First-principles data

Within r2SCAN-L, AgNi3Ir4 (P-4m2) (remark: doubtful: it includes the strain energy of another functional's geometry) is found to have a ΔE_f of 0.15 eV per atom.
Within PBEsol, Mo2Co4TiTa (P-4m2) is found to have a V/N of 12.8 Å³ per atom.
Within r²SCAN, Sn4CdPbS6 (P2/m) (at 2 GPa) is found to have a longest S–neighbour distance in the first coordination sphere of 3.005 Å and a volume change of -3.261 %.
AlCu2Pt2 (R-3m) was studied in r2SCAN+rVV10, where its V/N equals 13.6 Å³ per atom.
CIN (P4/nmm) (on the lattice of CBrN) was studied in OFR2, where its calculated electronic band gap equals 4.17 eV.
AlIn2ScN4 (P4/mmm) was studied in r²SCAN, where its effective mass of electrons equals 0.16 mₑ.
Within r²SCAN, OsCl2F6 (R-3) (remark: doubtful: it includes the strain energy of another functional's geometry) is found to have a ΔE_f of -1.44 eV per atom.
OsMoTa2 (Fm-3m) was studied in PET-OMat-S (machine-learned potential), where its V/N equals 16.5 Å³ per atom.